{"compound": "NiRu", "space_group": "R-3m", "system": "(11-20) surface, 3.9 Å film", "method": "PBE", "density of states within about 0.2 eV of the Fermi level [states/eV per atom]": 2.110}